Calculated properties

With HSE06@PBE, we obtain for a 2D form of GaIn$_{2}$Se$_{2}$S (+1.5% uniaxial strain along the shortest lattice vector, other dimensions fixed) a valence band maximum below the vacuum level of 6.46 eV.